DFT results

* SnHfSSe₃ (Pm): r²SCAN+rVV10 formation energy from the elements -1.01 eV atom⁻¹
* GaZnPdSr (R3m), neutral vacancy on the Sr sublattice, 32-atom cell, from the pure elements: PBEsol defect formation enthalpy ΔH_f 2.62 eV
* CuPd₂Mg₆ (P3̄m1): r2SCAN electronic density of states near the Fermi level (within about 0.4 eV) 0.318 states/eV per atom
* Fe₂BaC₂ (I4/mmm), Mn on the Fe site, 1 in 10: LDA electronic density of states near the Fermi level (within about 0.4 eV) 0.761 states/eV per atom
* (112̄0)-oriented Ga₂PdSr surface (R3̄m), 4.3 Å film: LDA electronic density of states near the Fermi level (within about 0.2 eV) 0.597 states/eV per atom
* FePd₂Ni (P4/mmm): PBEsol crystallographic density D_x 10.50 g/cc, average nearest-neighbor distance 2.620 Å, mean Ni–neighbor distance (12 nearest neighbors) 2.636 Å, mean Pd–neighbor distance (12 nearest neighbors) 2.636 Å
* (0001)-oriented AlGa₂Pd₂ surface (P3̄m1), 10.3 Å film: HSE06 electronic density of states near the Fermi level (within about 0.2 eV) 0.179 states/eV per atom
* RhZn2Ga (P4/mmm), Ag substituting for Rh, 1 in 8: r2SCAN electronic density of states near the Fermi level (within about 0.4 eV) 0.318 states/eV per atom
* HgZnSeTe (Pmn21), (010) surface, 8.7 Å film: N12-SX calculated minimum direct band gap 1.694 eV
* Ti5Nb (Amm2): MS0 (remark: doubtful: it includes the strain energy of another functional's geometry) formation energy from the elements 0.07 eV atom⁻¹
* delta-Ni₂Al₃, Fe on the Al site (11-fold site), 1 in 18: PBEsol+SOC electronic density of states near the Fermi level (within about 0.4 eV) 0.378 states/eV per atom, net spin magnetization integrated over the cell 3.27 Bohr magnetons, maximum local spin moment 2.773 Bohr magnetons, magnitude of the largest atomic orbital magnetic moment 0.098 Bohr magnetons
* (101̄0)-oriented Zn₂AgAu₂Sr surface (P3̄m1), 11.6 Å film: PBEsol vacuum work function 4.10 eV
* (100)-oriented ordered Zr₀.₂₅Ti₀.₇₅N surface (I4/mmm), 10.8 Å film: LDA (remark: doubtful: it includes the strain energy of another functional's geometry) surface energy 1.72 J m⁻²
* Zn₂AuCa (Cmcm): PBEsol atomic volume 18.9 Å³ per atom
* Pd₂Ca₃ (R3̄), neutral Ca antisite on the Pd site, 30-atom cell, Pd-rich: r2SCAN defect formation enthalpy ΔH_f 3.95 eV
* Zr5NbC6 (C2/m), neutral C vacancy (site 2 of 2), 36-atom cell, from the pure elements: MS0 (remark: doubtful: it includes the strain energy of another functional's geometry) defect formation enthalpy ΔH_f 0.83 eV